DFT results

Q: What does optB88-vdW//r2SCAN+rVV10 give for the reaction O-[C3H9Si]* + HfCp(OMe)3 → O-Hf(C5H5)(OMe)2* + [C3H9Si]OMe (HfCp(OMe)3 = (cyclopentadienyl)trimethoxohafnium) at a full inhibitor layer of (dimethylamino)trimethylsilane (bound by SiMe3(NMe2) + H* → SiC3H9* + C2H7N; 2.8 per nm²) on amorphous SiO2 with 4.1 OH/nm² (1.45 nm² cell) (remark: not checked against measurements; one patch of a glass that a learned potential made; the slab has a lower form)?
A: The transition-state energy (relative to the separated reactants) is 0.65 eV, the activation barrier (from the adsorbed state) is 1.62 eV, the reaction energy (from the separated reactants to the adsorbed products) is -0.49 eV and the reaction energy (from the separated reactants to the separated products) is -0.02 eV.

Task: estimate the HSE06 + one-dimensional multiphonon theory result for a Si-site vacancy in sinoite (disilicon dinitride oxide) (net spin 1 μB at charge -1 and 0 μB at charge -2, in a metastable form at charge -2) (remark: one charge is never the lowest (negative U); the carrier changes its orbital on the way; from an extrapolated curve; other routes probably dominate; such values missed their lab check badly, and real capture can be far faster).
Answer: direct multiphonon capture cross-section at 300 K (hole capture at charge -2) 1.2e-16 cm², direct multiphonon capture cross-section at 150 K (hole capture at charge -2) 1.7e-16 cm², direct multiphonon capture cross-section at 450 K (hole capture at charge -2) 1.6e-16 cm², direct multiphonon capture coefficient at 300 K (hole capture at charge -2) 9.4e-10 cm³/s and activation energy of the capture cross-section near 300 K (hole capture at charge -2) 0.01 eV

Q: What does transition-state theory on optB88-vdW//r2SCAN+rVV10 give for trichloro(cyclopentadienyl)hafnium adsorbed on a full inhibitor layer of butanethiol (bound by BuSH → C4H9* + S* + ½ H2; 2.7 per nm²) on bare tungsten(110) (1.48 nm² cell) (remark: not checked against measurements; with estimated vibrations)?
A: The Arrhenius activation energy of molecular desorption (250 °C) is 0.79 eV, the log10 of the rate constant of molecular desorption in s⁻¹ (150 °C) is 8.3, the log10 of the rate constant of molecular desorption in s⁻¹ (250 °C) is 10.1 and the log10 of the rate constant of molecular desorption in s⁻¹ (350 °C) is 11.3.

Q: What does r2SCAN on HSE06 geometries give for a Ge-site vacancy in alpha-quartz germanium dioxide (space group P3121) (charge -3, spin 1/2, about C1 symmetry, nucleus: O with 2 Ge at 1.73 to 1.89 Å, part of the defect, 3.89 Å from the atom with the most spin) (remark: this charge is never the stable one; in a test radical the isotropic part was over 25% off the all-electron value)?
A: The isotropic ¹⁷O hyperfine coupling a is 0.08 MHz and the axial ¹⁷O hyperfine coupling b (A∥ = a + 2b) is -0.14 MHz.

Task: estimate the transition-state theory on r2SCAN+rVV10 result for the reaction SiH3Cl(g) → SiH3* + Cl* (dissociative adsorption) at two neighbouring rebonded atoms at a step's foot (bare Si and bare Si) on Si(001)-(2×1) with SB steps having rebonded edges and H passivation away from the reaction site (4.73 nm² cell) (remark: this method missed its lab check on barriers).
Answer: log10 of the rate constant of crossing the barrier in s⁻¹ (from the adsorbed state, 800 °C) 10.5

Q: What does r2SCAN-D4//ωB97X-D3(BJ) give for the gas-phase ion-pair formation e⁻ + POCl2 → PCl2⁺ + O⁻ + e⁻ (remark: not checked against measurements)?
A: The thermochemical threshold energy at 0 K is 12.21 eV.

Q: What does ωB97M-V//ωB97X-D3(BJ) give for the product complex of the gas-phase silylation Rh(hfac)(CO)2 + SiH4 → Rh(SiH3)(CO)2 + Hhfac (singlet; Hhfac: hexafluoroacetylacetone (enol), hfac: hexafluoroacetylacetonate) (remark: not checked against measurements)?
A: The enthalpy at 298 K relative to the separated reactants is 36.2 kJ/mol.

Q: What does r2SCAN+rVV10 give for one H atom on free-standing monolayer h-BN with a divacancy (at the transition state for passing through)?
A: The distance from the sheet's mid-plane is 0.01 Å, the Bader charge of H is 0.47 e, the magnetic moment in the PAW sphere of H is 0.01 μB, the shortest distance from the guest H to the sheet's N is 1.02 Å, the largest displacement of an atom of the sheet is 0.45 Å and the deformation energy of the sheet is 0.12 eV.